crystal	symmetry	system	functional	result
anti-K2NiF4-type K<sub>4</sub>OBr<sub>2</sub>	-	(100) face, 12.8 Å film	r2SCAN	surface energy 0.2 J/m2
MgCd<sub>3</sub>Te<sub>4</sub>	Amm2, No. 38	Bi<sub>Te</sub> (next to 2 Cd and 2 Mg), 1 in 16	r2SCAN	unit-cell parameter a 4.585 Å; lattice parameter b 9.236 Å; c-axis length 13.24 Å; average of the 4 shortest interatomic distances from the doping site 2.861 Å; per-atom volume change ΔV/V<sub>0</sub> 0.469 %
Ti<sub>6</sub>CO<sub>2</sub>	Pnnm, No. 58	-	HSE12s	mean density of states in a window of roughly ±0.4 eV centred on E<sub>F</sub> 0.493 states/eV per atom
Tl<sub>4</sub>ZrTe<sub>4</sub>	C2/m, No. 12	neutral V<sub>Tl</sub> (5-fold site), 27-atom cell	HSE06	theoretical widest band gap in the vicinity of the Fermi level 0.894 eV; theoretical E<sub>gap</sub> (HOMO-LUMO) 0.000 eV